DFT results

Within DFT (PBEsol), trigonal Al₃BAs₃Sb [P3m1] (lattice parameters set to Al₃BP₃Sb values) is found to have a minimum optical phonon frequency ω_min at the Γ point (imaginary modes negative) of 19.25 1/cm.
Within HSE06 hybrid DFT, Cu2InAuSn2 [P-4m2] is found to have a formation energy of 0.0 eV atom⁻¹.
Within DFT (PBEsol), Nb2Co [I4/mcm] (+3% biaxial strain in the (110) plane, other dimensions held) is found to have a minimum optical phonon frequency ω_min at the Γ point (imaginary modes negative) of 123.3 1/cm.
TaRuC [P-62m] was studied in HSE06 hybrid DFT (remark: doubtful: it includes the strain energy of another functional's geometry), where its formation energy equals -0.1 eV atom⁻¹.